PBEsol run on Zn₃Sr₂ (space group Cmcm) finished: mass per unit volume = 4.64 g cm⁻³, electronic DOS g(E_F) = 0.82 per eV per atom
r2SCAN run on SrNi2Ge2 (space group I4/mmm) finished: mass per unit volume = 6.52 g cm⁻³, energy relative to the most stable decomposition products = -22 meV/atom, E_coh = 4.29 eV/atom, electronic DOS g(E_F) = 0.59 per eV per atom
r²SCAN+rVV10 run on CuPt-ordered In₂SbAs finished: mass per unit volume = 5.64 g cm⁻³, energy relative to the most stable decomposition products = 27 meV/atom, E_coh = 3.03 eV/atom, electronic DOS g(E_F) = 0.01 per eV per atom
r2SCAN run on PbK₂H₂S₃ (space group C2) finished: mass per unit volume = 3.24 g cm⁻³, energy relative to the most stable decomposition products = 34 meV/atom, E_coh = 3.07 eV/atom
r²SCAN+rVV10 run on Sn₂TlF₇ (space group P312) finished: mass per unit volume = 4.64 g cm⁻³, energy relative to the most stable decomposition products = 272 meV/atom, E_coh = 3.84 eV/atom
r2SCAN run on BiSrNaF₆ (space group P3) finished: mass per unit volume = 5.83 g cm⁻³, energy relative to the most stable decomposition products = -10 meV/atom, E_coh = 4.42 eV/atom
PBEsol run on Na₆As (space group R-3m) finished: mass per unit volume = 1.83 g cm⁻³, electronic DOS g(E_F) = 0.29 per eV per atom
r²SCAN+rVV10 run on ZrCs₂O₃ (space group Cmcm) finished: mass per unit volume = 5.27 g cm⁻³, energy relative to the most stable decomposition products = -82 meV/atom, E_coh = 5.41 eV/atom [experiment: density = 5.2 g/cm³ (orthorhombic, theoretical (X-ray) density)]
r2SCAN run on Li3Pd (space group Fm-3m) finished: mass per unit volume = 3.65 g cm⁻³, energy relative to the most stable decomposition products = 4 meV/atom, E_coh = 2.47 eV/atom, electronic DOS g(E_F) = 0.25 per eV per atom
r2SCAN run on SrCa2C3S (space group P21), no spin finished: mass per unit volume = 3.01 g cm⁻³
r2SCAN run on IrTh₃ (space group I-42m) finished: mass per unit volume = 13.40 g cm⁻³, energy relative to the most stable decomposition products = 83 meV/atom, E_coh = 6.74 eV/atom, electronic DOS g(E_F) = 1.26 per eV per atom
r2SCAN run on K₃ICl₄ (space group P-3m1) finished: mass per unit volume = 2.28 g cm⁻³, energy relative to the most stable decomposition products = 25 meV/atom, E_coh = 2.85 eV/atom
r²SCAN+rVV10 run on Zn₃Ca₅ (space group I4/mcm) finished: mass per unit volume = 2.84 g cm⁻³, energy relative to the most stable decomposition products = 0 meV/atom, E_coh = 2.19 eV/atom, electronic DOS g(E_F) = 0.93 per eV per atom
r²SCAN+rVV10 run on BiPbAsTe (space group P4/mmm) finished: mass per unit volume = 8.54 g cm⁻³, energy relative to the most stable decomposition products = 187 meV/atom, E_coh = 2.88 eV/atom, electronic DOS g(E_F) = 0.12 per eV per atom
r2SCAN run on Sc4O4(OH)3F (space group Pm) finished: mass per unit volume = 2.86 g cm⁻³, energy relative to the most stable decomposition products = 31 meV/atom, E_coh = 5.96 eV/atom
r2SCAN run on PbTe (space group R-3m) finished: mass per unit volume = 7.08 g cm⁻³, energy relative to the most stable decomposition products = 168 meV/atom, E_coh = 2.88 eV/atom [experiment: PbTe (Fm-3m): density = 8.2379 g/cm³ (single crystal, 303.2 K), cohesive energy = 465 kJ/mol (heats of formation)]
r2SCAN run on BaAu2As2 (space group I4/mmm) finished: mass per unit volume = 9.64 g cm⁻³, energy relative to the most stable decomposition products = 108 meV/atom, E_coh = 3.49 eV/atom, electronic DOS g(E_F) = 0.21 per eV per atom
r2SCAN run on CdAu₃ (space group P6₃/mmc) finished: mass per unit volume = 16.21 g cm⁻³, energy relative to the most stable decomposition products = -8 meV/atom, E_coh = 2.99 eV/atom, electronic DOS g(E_F) = 0.25 per eV per atom
r2SCAN run on LiTiRhSn (space group F-43m) finished: mass per unit volume = 7.48 g cm⁻³, energy relative to the most stable decomposition products = -91 meV/atom, E_coh = 4.46 eV/atom
r2SCAN run on Pd2ZrIn (space group Fm-3m) finished: mass per unit volume = 9.76 g cm⁻³, energy relative to the most stable decomposition products = -28 meV/atom, E_coh = 4.82 eV/atom, electronic DOS g(E_F) = 0.65 per eV per atom
r2SCAN run on AuCs₂ (space group Fm-3m) finished: mass per unit volume = 4.79 g cm⁻³, E_coh = 1.84 eV/atom, electronic DOS g(E_F) = 0.68 per eV per atom
r²SCAN+rVV10 run on MgCaBr₄ (space group P2/m) finished: mass per unit volume = 3.63 g cm⁻³, energy relative to the most stable decomposition products = 19 meV/atom, E_coh = 3.65 eV/atom
r2SCAN run on AuBaGe (space group P2₁3) finished: mass per unit volume = 8.09 g cm⁻³, energy relative to the most stable decomposition products = 32 meV/atom, E_coh = 3.84 eV/atom, electronic DOS g(E_F) = 0.29 per eV per atom
vdW-DF3-opt2 run on LaO (space group P4/nmm) finished: mass per unit volume = 4.94 g cm⁻³, energy relative to the most stable decomposition products = 121 meV/atom, electronic DOS g(E_F) = 0.80 per eV per atom